At the DFT-PBEsol level, a (010)-oriented InAl2As2Sb surface in Imm2 (4.2 Å thick film) shows a mean nearest-neighbour (NN) spacing of 2.491 Å, an extent of the slab's atomic coordinates along the surface normal of 3.388 Å and a minimum interatomic distance of 2.393 Å.

At the DFT (r2SCAN) level, a free-standing 2D crystal of 2H-VTe2 (4 layers thick) shows a magnetic moment of 0.33 μB per atom.

According to DFT-PBEsol, neutral O_i in theta-TaN in P-6m2 (36-atom supercell, N-rich conditions) (remark: doubtful: it includes the strain energy of another functional's geometry) has a formation energy of -0.49 eV.

According to r2SCAN+rVV10, neutral Se_i in Ti2ZrSSe5 in P3m1 (36-atom supercell, referenced to the pure elements) (remark: doubtful: it includes the strain energy of another functional's geometry) has a formation energy of 2.91 eV.

At the DFT-PBEsol level, Ti_Ga in Ga2AlN3 in Imm2 (1 out of 10) (remark: doubtful: the moment doesn't fit the electron count, so bands are partly filled on this k-mesh) shows a total magnetic moment per cell of 0.631 μB and a largest local magnetic moment (spin contribution) of 0.344 μB.

According to DFT (r2SCAN), a (100)-oriented WCrSi4 surface in C2/m (3.8 Å thick film) (remark: doubtful) has a specific surface energy of 2.51 J/m^2.

According to DFT (r2SCAN), neutral Va_As in AlAs (periodic cell with 32 atoms) has a total magnetic moment per cell of 1 μB and a largest local magnetic moment (spin contribution) of 0.050 μB.

According to DFT-PBEsol, In5P2As3 in R3m has a cell volume per atom of 27.0 A^3/atom.

At the rev-vdW-DF2 level, a free-standing 2D crystal of CrSBr in Pmmn (number of layers: 1) shows a largest local magnetic moment (spin contribution) of 2.886 μB.

According to DFT-PBE, neutral Va_La in La2RuFeSi2 in P-4m2 (periodic cell with 24 atoms) has a mean outward NN displacement Δr around the defect of -0.017 Å and a maximum change in position of a host atom of 0.057 Å.

At the SevenNet-l3i5 (machine-learned potential) level, As_Ge (next to 3 Ge and 1 Si) in SiGe in P21/m (-1.2% (001) biaxial strain ({110} of the parent cubic lattice), 1 out of 16 replaced) shows a substitutional energy of 0.27 eV.

According to r2SCAN+D3(BJ), a sheet of Mo2S3Se in Pm (1 layer) has a cleavage energy E_cl of 0.44 J/m^2.

According to DFT-PBEsol, SrCaHfRuO6 in I-4 has a calculated density of 6.779 g/cm³, a mean nearest-neighbour (NN) spacing of 2.087 Å, a lattice constant a of 5.544 Å, a c lattice constant of 8.023 Å, an average nearest-neighbor distance around Sr (CN = 12) of 2.810 Å and an average nearest-neighbor distance around Ca (CN = 12) of 2.803 Å.

At the DFT-PBEsol level, neutral Nb_Ir in A15 Nb3Ir (32-atom supercell, Nb-rich conditions) (remark: doubtful) shows a formation energy of 0.20 eV.

According to HSE06@PBE, a (11-20)-oriented InGaN2 surface in P3m1 (6.6 Å thick film) has an ionization potential (IP) of 6.10 eV.

In the lab, MgO (Fm-3m) shows an electron affinity of 0.85 eV. According to DFT-PBE, a (110)-oriented MgO surface (6.0 Å thick film) has an electron affinity χ of 2.77 eV.

At the MACE-MPA-0 (machine-learned potential) level, the (11-20) surface of CdHg2SeTe2 in P3m1 (6.9 Å film) shows a specific surface energy of 0.13 J/m^2.

At the DFT (r2SCAN) level, Cd_Al in AlB2 in P6/mmm (1 out of 8) shows a substitutional energy of 2.56 eV.

According to DFT-PBEsol, Cd_In in CsRbLiInCl6 in F-43m (1 out of 4) has a lattice constant a of 10.17 Å, a doped-site bond distance d_avg, averaged over the 6 nearest neighbours of 2.611 Å and a volumetric strain based on volume per atom of 0.286 %.

According to DFT-PBE, a (11-20)-oriented Ti2PBr surface in P-6m2 (10.0 Å thick film) has a vacuum work function of 3.86 eV.

At the PET-OMAD-S (machine-learned potential) level, a (100)-oriented AlGaN2 surface in Pca21 (8.2 Å thick film) shows a specific surface energy of 1.95 J/m^2.

According to optB88-vdW, a free-standing 2D crystal of WAsBr in P63mc (2 layers thick) (remark: doubtful) has a vacuum work function of 5.83 eV.

According to HSE06@PBE, a (100)-oriented Ta2O5 surface in Pmmn (9.6 Å thick film) has an ionization potential (IP) of 7.31 eV.

According to DFT-PBEsol, a neutral N interstitial in Cu in Fm-3m (27-atom cell, from the pure elements) has a formation energy of 2.07 eV.

According to PET-OMat-S (machine-learned potential), neutral Va_P (site 2 of 2) in Al3SbP2 in Cc (36-atom supercell, referenced to the pure elements) has a formation energy of 3.73 eV.

At the DFT-PBE level, Te_As (next to 4 Ga) in Ga2AlNAs2 in Imm2 (1 out of 10) shows a substitutional energy of 0.73 eV.

At the DFT-PBEsol level, Al substituting for Zn (site 2 of 2) in Mg2Zn3O5 in Imm2 (1 in 9) shows a lattice constant a of 3.235 Å, a lattice parameter b of 16.12 Å, a c lattice constant of 4.548 Å, a doped-site bond distance d_avg, averaged over the 4 nearest neighbours of 1.804 Å and a volumetric strain based on volume per atom of 0.001 %.

According to hybrid DFT (HSE06), a (11-20)-oriented Li5Cl3Br2 surface in R-3m (7.2 Å thick film) has an ionization potential (IP) of 7.29 eV.

At the DFT-PBE level, a (100)-oriented K5Cl3Br2 surface in Immm (9.0 Å thick film) shows an electron affinity χ of 0.94 eV.

At the r2SCAN+D3(BJ) level, C_N (3-fold site) in MgSiN2 in P3m1 (1 out of 18) shows a substitutional energy of 2.77 eV.

According to DFT-PBE, B4P3N in P-43m has a cell volume per atom of 10.2 A^3/atom.

At the DFT-PBEsol level, S_F in rutile MnF2 (1 out of 16) shows a lattice constant a of 4.871 Å, a c lattice constant of 3.295 Å, a doped-site bond distance d_avg, averaged over the 3 nearest neighbours of 2.250 Å and a volumetric strain based on volume per atom of 1.346 %.